DFT results

## the gas-phase ligand exchange HfHCl3 + BH3 → HfH2Cl2 + BH2Cl
ωB97X-D3(BJ) results
newly formed Hf–H bond distance in product 1: 1.84 angstrom
Hf–H Mayer bond order in the first product (new bond): 0.97
charge on Hf in the first product from Hirshfeld population analysis: 0.69 e

## cubic yttrium oxide, iron on the yttrium site, 6-fold O-coordinated Y site, mean distance 2.28 Å, total magnetic moment 3 μB for q = +2 and 4 μB for q = +1
HISS + one-dimensional multiphonon theory with HSE06 coupling results
remark: the host also self-traps holes; such values missed their lab check badly, and real capture can be far faster
direct multiphonon hole capture cross-section at 300 K, charge state +1: 1.9e-19 cm²

## Al/H co-substituted polar orthorhombic HfO2, Al at 3.12% of the cation sublattice and H at 1.56% of the anion sublattice, zero stress, one Hf31AlO63H special quasirandom structure (SQS)
DFT-PBEsol results
remark: not checked against measurements
tr(ε∞)/3: 5.12

## pseudomorphic Si0.75Ge0.25 on Si(001), Si atom (bonded to 3 Si at 2.36 to 2.50 Å; 2.0 Å from the defect's centre; 7.8 Å into the Si from the other interface) at a Si vacancy (charge 0; 7.5 Å into the Si from the interface) in a stack
PBEsol ΔSCF on HSE06 geometries results
remark: atoms' shifts narrowly missed their lab check; one small model of the interface; the frozen core made Si's shifts 12% too large in test molecules
Si 2p chemical shift relative to the same atom in the absence of the defect: -0.07 eV
ΔEB^initial(Si 2p) vs. the same atom without the defect: 0.41 eV
core-hole screening contribution to the Si 2p shift with respect to the same atom in the absence of the defect: -0.48 eV